Task: estimate the rev-vdW-DF2 result for Sn$_4$S$_2$SeTe (Pm) (+0.5% biaxial strain in the (100) plane).
Answer: longest S–X distance (X = first-shell neighbor) 2.719 Å and out-of-plane strain normal to (100) -0.628 %

Q: What does MACE-MPA-0 (machine-learned potential) give for Zr$_6$NbN$_7$ (R-3m) (-1.5% biaxial strain in the (0001) plane)?
A: The strain-induced change in total energy is 6.502 meV atom⁻¹ and the direction-averaged in-plane stress σ$_{ip}$ (positive for tension) is -5.840 GPa.